At the rev-vdW-DF2//r2SCAN+rVV10 level, the etch step (*Ge)(*Si)(*SiF)SiF → the surface without it + SiF2(g) (SiF2 leaving, with its neighbour's F; Ge in place of one of the site's Si neighbours) on Si(100)-(2×1):F with one F on each dimer atom (1.18 nm² cell) (remark: r2SCAN+rVV10 missed its lab check on barriers; a spin crossing wasn't calculated; for the first to leave a perfect terrace; the products lie above the transition state; the saddle covers only part of the step) shows a barrier height of 3.67 eV and a largest cumulative energy rise from any state to a later one on the reaction and desorption pathway of 3.92 eV.